Computed values

With DFT-r2SCAN, we obtain for ThMn12-type titanium beryllide a Fermi velocity (RMS average) of 6.30 10⁵ m/s and a plasma energy ratio max(ħω_p)/min(ħω_p) of 1.49. Calculations on RhSn2 in I4/mcm, No. 140 with DFT-r2SCAN yield a Fermi velocity (RMS average) of 7.17 10⁵ m/s. Calculations on ThZrCo2Ge4 in Immm, No. 71 with DFT-r2SCAN yield a Fermi velocity (RMS average) of 3.31 10⁵ m/s and a plasma energy ratio max(ħω_p)/min(ħω_p) of 1.50. Calculations on Na2Re3O9 in P-3m1, No. 164 with DFT-r2SCAN yield a Fermi velocity (RMS average) of 7.56 10⁵ m/s. Calculations on LaW3O9 in P-3m1 with DFT-r2SCAN yield a Fermi velocity (RMS average) of 6.91 10⁵ m/s. With DFT-r2SCAN, we obtain for Mo2MnRh3 in P4/mmm, No. 123 a Fermi velocity (RMS average) of 5.12 10⁵ m/s. With DFT-r2SCAN, we obtain for Th5Si4Te3 in R3m a Fermi velocity (RMS average) of 6.18 10⁵ m/s and an intermediate-to-minimum plasma frequency ratio of 5.2. Calculations on Ni3Ti-type HfPt3 with DFT-r2SCAN yield a Fermi velocity (RMS average) of 5.62 10⁵ m/s. With DFT-r2SCAN, we obtain for Ba3PbN in P4/mmm a Fermi velocity (RMS average) of 4.18 10⁵ m/s. Calculations on monoclinic tantalum ditelluride in C2/m, No. 12 with DFT-r2SCAN yield a Fermi velocity (RMS average) of 4.06 10⁵ m/s and a ħω_p,max − ħω_p,min (r²SCAN) of 2.08 eV. With DFT-r2SCAN, we obtain for KPd6B2 in P-31m a Fermi velocity (RMS average) of 7.98 10⁵ m/s and an intermediate-to-minimum plasma frequency ratio of 3.1. Calculations on Sc4Ni3 in I4/mmm, No. 139 with DFT-r2SCAN yield a Fermi velocity (RMS average) of 4.47 10⁵ m/s and an intermediate-to-minimum plasma frequency ratio of 1.0. With DFT-r2SCAN, we obtain for Pt2Cu7Al7 in C2/m, No. 12 a Fermi velocity (RMS average) of 7.00 10⁵ m/s. Calculations on Ti3Co5Ni15P6 in R3m with DFT-r2SCAN yield a Fermi velocity (RMS average) of 1.31 10⁵ m/s. With DFT-r2SCAN, we obtain for BaW3P3 in P63/m, No. 176 a Fermi velocity (RMS average) of 2.02 10⁵ m/s. Calculations on Y2Ir2AlGe3 in Immm with DFT-r2SCAN yield a Fermi velocity (RMS average) of 4.29 10⁵ m/s.